formula & symmetry & system & functional & remark & result \\
\hline
a-InGaZnO4 (low density, 5.24 g/cc) & - & O atom (bonded to 1 In, 1 Ga and 2 Zn; 2.79 Å from the defect) at an O vacancy holding one H (charge +1; as H on metal; the missing O was bonded to 1 In, 1 Ga and 1 Zn; nearest metals Zn at 1.9 Å, In at 2.2 Å, Zn at 2.7 Å, Ga at 2.9 Å and In at 3.2 Å) & LAK on r²SCAN geometries & such values missed their lab check; a learned potential made the glass; the sign means little, as η is near 1 & quadrupole coupling C_Q of ¹⁷O 2.40 MHz \\
bare ruthenium(0001) & - & pentakis(dimethylamido)tantalum adsorbed on a full inhibitor layer of acetic acid (bound by AcOH → C2H3O2* + ½ H2; 7.6 per nm²), less one molecule per cell,, supercell area of 1.57 nm² & optB88-vdW//r²SCAN+rVV10 & not checked against measurements & molecular adsorption energy (negative if bound) -0.81 eV \\
the reaction iPr-dad* → CH3CH(CH3)NCHCH* + CH3CH(CH3)N* on Si-terminated NiSi2(111) & - & iPr-dad: 1,4-diisopropyl-1,4-diazabutadiene & r²SCAN+rVV10//rev-vdW-DF2 & the same calculation in rev-vdW-DF2 missed its lab check & activation barrier from the adsorbed reactant 1.55 eV; energy of the transition state relative to the gas-phase reactant -1.44 eV \\
loss of one F atom from adsorbed CF3C(O)O to the Rh(211) surface, leaving CF2C(O)O* and F* & - & - & harmonic transition-state theory on r²SCAN+rVV10//rev-vdW-DF2 & the same calculation in rev-vdW-DF2 missed its lab check on barriers; the energy of spin polarization is rev-vdW-DF2's; the slab's lower magnetic state isn't used & log10 of the forward rate constant in s⁻¹ (200 °C) -1.0; log10 of the forward rate constant in s⁻¹ (300 °C) 1.5; log10 of the forward rate constant in s⁻¹ (400 °C) 3.3; log10 of the backward rate constant in s⁻¹ (300 °C, per site at unit coverages) -2.9 \\
wurtzite GaN & - & boron–vacancy defect pair (B_Ga–Va_Ga), charge 0, spin 3/2, about C1 symmetry, nucleus: N with 3 Ga at 1.92 to 1.93 Å, 3.61 Å from the atom with the most spin & r²SCAN on HSE06 geometries & - & quadrupole coupling eQVzz/h of ¹⁴N 3.44 MHz; net spin on the atom (in its Voronoi cell) 0.755 electrons \\
gas-phase reaction GaMe2(NHiPr) → GaHMe2 + HN=CMe2 & - & - & CCSD(T)//PBE0-D3(BJ) & not checked against measurements & activation enthalpy at 298 K (one step) 140.7 kJ/mol \\
non-crystalline Ga2O3 & - & O atom (bonded to 3 Ga; 2.81 Å from the defect) at interstitial H (charge -1; as a hydroxyl; nearest metals Ga at 2.2 Å, Ga at 2.7 Å, Ga at 3.0 Å, Ga at 3.2 Å and Ga at 3.3 Å) & LAK on r²SCAN geometries & such values missed their lab check; a learned potential made the glass; metals trap two of the electrons, and in HSE06 such forms are almost never as stable as charge +1; includes a lasting rearrangement of the glass & quadrupole coupling C_Q of ¹⁷O 6.20 MHz \\
interstitial Mo in amorphous TiO2 & - & net charge +4, mean of per-cell minimum-energy sites & DFT-r2SCAN & this method missed its lab check; a learned potential made the glass; charge or spin leaves the guest in some cells & distance from Mo to its nearest atom 1.90 Å \\
Bi_4 cluster on monolayer MoS2 & - & before reaction with the surface & rev-vdW-DF2 & the same calculation in r2SCAN+rVV10 missed its lab check; the flat form isn't level & energy of the heaped or upright form less the flat-lying form -1.58 eV \\
Si(100)-2×1 surface saturated with H–Si–Si–OH dimers, all oriented the same way within a row & - & Si atom (in C3H9Si; bonded to 3 C, and to O of the surface) of the adsorbed product of the step O-H* + SiMe3(NMe2) → O-SiMe3* + HNMe2, θ = 0.85 nm⁻² & r²SCAN ΔSCF on r²SCAN+rVV10 geometries & not checked against measurements; the product may have lower forms & core-level Si 2p3/2 binding-energy shift (relative to Si bonded to N and 3 C in gaseous SiMe3(NMe2)) -0.50 eV; initial-state part of the Si 2p3/2 shift (relative to Si bonded to N and 3 C in gaseous SiMe3(NMe2)) 0.61 eV; final-state (screening) part of the Si 2p3/2 shift (relative to Si bonded to N and 3 C in gaseous SiMe3(NMe2)) -1.11 eV \\
AuCd3 & P63cm, no. 185 & r2SCAN-relaxed structure & LAK + Boltzmann transport with a constant mean free path & the same calculation in r2SCAN missed its lab check & ordinary weak-field Hall coefficient at 295 K (negative if electron-like) (field along a) 3.13 ×10⁻¹⁰ m³/C; ordinary weak-field Hall coefficient at 295 K (negative if electron-like) (field along c) -2.41 ×10⁻¹⁰ m³/C; ordinary weak-field Hall coefficient at 295 K (negative if electron-like) (averaged over directions) 1.28 ×10⁻¹⁰ m³/C \\
zincblende GaP & F-43m, no. 216 & oxygen–silicon defect pair (O_P–Si_Ga), most stable geometry for each charge state & DFT-HSE06 & the pair may not be bound; not checked against measurements & transition level above the valence band top at a hydrostatic volume change of -1.5% (+2/0) 0.865 eV; transition level above the valence band top at a hydrostatic volume change of +1.5% (+2/0) 0.990 eV; transition level above the valence band top at -2% biaxial strain in the (001) plane in the most favourable orientation (+2/0) 0.626 eV; transition level above the valence band top at +2% biaxial strain in the (001) plane in the most favourable orientation (+2/0) 0.836 eV; transition level above the valence band top at -1% strain under uniaxial stress along [110] in the most favourable orientation (+2/0) 0.827 eV; transition level above the valence band top at +1% strain under uniaxial stress along [110] in the most favourable orientation (+2/0) 0.899 eV \\
aqueous-phase scission of the gallium–nitrogen bond in Ga(OH)2(H2O)-NH2 (a molecular model for GaN) by the OH⁻ ion & - & hydrolysis reaction, 3 additional explicit waters, etchant concentration 1 mol/L & B3LYP-D4/C-PCM & this method missed its lab check; the metal has fewer neighbors than in many solids, so may react far more easily than its film; the metal may hold too few waters; ωB97M-V's barriers on metals are below measured ones & Gibbs energy rise at 25 °C (between the two points that set ωB97M-V's barrier) 3.3 kJ/mol \\
the reaction NH3* + O* → NH2* + OH* on Mo(110) precovered with 10.7 O per nm² & - & 1.12 nm² cell & optB88-vdW//rev-vdW-DF2 & not checked against measurements; the layer has a lower arrangement that the search missed & reaction energy (each species adsorbed separately) 0.25 eV \\
monoclinic HfO2 & P21/c & Al on Hf's site next to a vacancy of O, charge 0, spin 1/2, on the O site with 3 Hf at a mean 2.08 Å, about C1 symmetry & DD-PBE0 on HSE06 geometries & - & net spin on all the Al atoms 0.07 electrons; net spin on all the Hf atoms 0.58 electrons; net spin on all the O atoms 0.35 electrons \\
gas-phase reaction Si(CF3)(NMe2)3 → Si(CF3)(NMe2)2 + NMe2 & - & - & a collision-limit estimate on CCSD(T)//PBE0-D3(BJ) & not checked against measurements & log10 of an upper bound on the high-pressure rate constant in s⁻¹ (200 °C) -25.9; log10 of an upper bound on the high-pressure rate constant in s⁻¹ (300 °C) -17.8; log10 of an upper bound on the high-pressure rate constant in s⁻¹ (400 °C) -12.2 \\